Computed values

Crystal & Symmetry & Case & Method & Remark & Substitution energy [eV] \\
\hline
Sc8P3S4O & R-3m, #166 & I substituting for S (I_S) (site 1 of 2), substituted fraction x = 1/8 & DFT-r2SCAN & - & 2.34 \\
ZrPd2Au & I4/mmm, #139 & Ag substituting for Pd (Ag_Pd), substituted fraction x = 1/16 & r2SCAN+SOC & doubtful: it includes the strain energy of another functional's geometry & 1.13 \\
layered hexagonal MgMoN2 & - & Be substituting for Mg (Be_Mg), substituted fraction x = 1/8 & DFT-HSE06 & - & 1.42 \\
chalcopyrite CuAlS2 & I-42d, #122 & Te substituting for Cu (Te_Cu), substituted fraction x = 1/8 & MACE-MPA-0 (machine-learned potential) & - & 2.70 \\
KNaCu2Te2 & P-3m1 & Bi substituting for Te, 1 in 8 & DFT (LDA) & doubtful: it includes the strain energy of another functional's geometry & 1.58 \\
CsCl-type RhIn & Pm-3m & Bi substituting for Rh, 1 in 16 & DFT-HSE06 & - & 4.56 \\
zinc blende InSb & - & Hg substituting for In (Hg_In), substituted fraction x = 1/16 & DFT-r2SCAN & - & 0.89 \\
Ta3RhCo8 & P2/m, #10 & Zr substituting for Ta (Zr_Ta) (next to 10 Co and 2 Rh), substituted fraction x = 1/6 & DFT-PBEsol & - & 0.24 \\
ferroelectric LiTaO3 & R3c, #161 & Be substituting for Li (Be_Li), substituted fraction x = 1/8 & DFT-r2SCAN & - & 1.71 \\
In3Se4 & R-3m, #166 & Ca substituting for In (Ca_In) (3-fold site), substituted fraction x = 1/12 & rVV10 & doubtful & -2.52 \\
BaLa2RuO6 & R-3, #148 & Hf substituting for La (Hf_La), substituted fraction x = 1/8 & DFT (LDA) & doubtful: it includes the strain energy of another functional's geometry & -0.43 \\
Sc6P2As3Sb & P-1, #2 & Ge substituting for As (Ge_As) (site 1 of 2), substituted fraction x = 1/9 & SevenNet-0 (machine-learned potential) & - & 1.23 \\
Nb2Mo2S5Se3 & P1, #1 & Sb substituting for Se (Sb_Se) (site 1 of 3), substituted fraction x = 1/6 & DFT-r2SCAN & doubtful: it includes the strain energy of another functional's geometry & 1.87 \\
L12 TiIr3 & Pm-3m, #221 & Mn substituting for Ti (Mn_Ti), substituted fraction x = 1/8 & rMS-RPBEl & doubtful & 2.42 \\
La2Pd3Si3 & Pmmn, #59 & Ag substituting for Pd (Ag_Pd) (site 1 of 3), substituted fraction x = 1/12 & DFT-r2SCAN & - & 1.28 \\
Sc5Si3 & P63/mcm, #193 & Pb substituting for Si (Pb_Si), substituted fraction x = 1/12 & DFT-r2SCAN & - & 0.85 \\
Ca2Rh3Ni & R-3m, #166 & Pt substituting for Ni (Pt_Ni), substituted fraction x = 1/4 & DFT-HSE06 & doubtful: it includes the strain energy of another functional's geometry & -1.43 \\
In6PAs5 & R3, #146 & Ge substituting for As (Ge_As) (site 2 of 3), substituted fraction x = 1/20 & DFT-r2SCAN & doubtful & 1.50 \\
Cd2Hg2SSe3 & R3m, #160 & P substituting for Se (P_Se) (next to 3 Cd and 1 Hg), substituted fraction x = 1/12 & DFT-HSE06 & doubtful: it includes the strain energy of another functional's geometry & 2.30 \\
BeO & P42/mnm & Br substituting for O, 1 in 32 & SCAN & doubtful: it includes the strain energy of another functional's geometry & 12.30 \\
NiSi & Pmmn, #59 & C substituting for Si (C_Si), substituted fraction x = 1/16 & PET-OMAD-S (machine-learned potential) & - & 3.71 \\
π-Mg3FeAl9Si5 & - & Cd substituting for Al (Cd_Al) (3-fold site), substituted fraction x = 1/18 & DFT-HSE06 & doubtful: it includes the strain energy of another functional's geometry & 0.96 \\
B5N4As & Imm2, #44 & Ge substituting for B (Ge_B) (next to 3 N), substituted fraction x = 1/25 & DFT (LDA) & doubtful: it includes the strain energy of another functional's geometry & 5.74 \\
Sr3InRhO6 & R-3c, #167 & Ni substituting for Rh (Ni_Rh), substituted fraction x = 1/4 & DFT-r2SCAN & doubtful: the run may have ended in a false, metastable or unconverged electronic or spin state & 0.30 \\
wurtz-stannite Cu2HgSiS4 & - & Au substituting for Si (Au_Si), substituted fraction x = 1/4 & MACE-MPA-0 (machine-learned potential) & - & 2.94 \\
KBaSb & P63/mmc, #194 & Rb substituting for Ba (Rb_Ba), substituted fraction x = 1/12 & DFT (LDA) & doubtful: it includes the strain energy of another functional's geometry & 1.49 \\
LiSc2NbN4 & Fmm2 & P substituting for N (next to 1 Li, 1 Nb and 4 Sc), 1 in 16 & DFT-HSE06 & - & 3.61 \\
CaCr2HfO6 & R3 & Sn substituting for Cr (site 1 of 2), 1 in 8 & DFT-r2SCAN & doubtful & 3.65 \\
tetragonal double perovskite Ba2YTaO6 & - & Hf substituting for Y (Hf_Y), substituted fraction x = 1/4 & DFT-HSE06 & doubtful: it includes the strain energy of another functional's geometry & 1.35 \\
Ti3Nb2Ge3 & P63/mcm, #193 & Hf substituting for Ti (Hf_Ti), substituted fraction x = 1/12 & DFT-HSE06 & doubtful: it includes the strain energy of another functional's geometry & -0.22 \\
Au7Al5 & C2/m & Tl substituting for Al (12-fold site), 1 in 15 & PET-OMat-S (machine-learned potential) & - & 1.43 \\
Ti2MoGe6 & C222 & Nb substituting for Ti, 1 in 8 & DFT-r2SCAN & - & 0.27 \\